| Formula | Symmetry | Functional | Average distance between Co and its 8 nearest neighbours [Å] |
|---|---|---|---|
| Co2AgCuSn4 | P2/m, #10 | DFT (PBEsol) | 2.585 |